Crystal & Symmetry & Case & Theory & Remark & Isotropic component of the germanium-73 hyperfine tensor [MHz] & ⁷³Ge axial hyperfine parameter b (defined by A∥ = a + 2b) [MHz] \\
\hline
diamond-cubic germanium & No. 227 & As$_\text{Ge}$–V$_\text{Ge}$ pair, at the measured lattice, charge -2, spin 1/2, about Cs symmetry, nucleus: Ge with 4 Ge at 2.46 to 2.53 Å, 2.53 Å from the atom with the most spin, mean of 2 alike & r2SCAN on HSE06 geometries & probably depends on the cell's size; sensitive to the k-mesh; the isotropic part lacks core polarization & -26.0 & -3.32 \\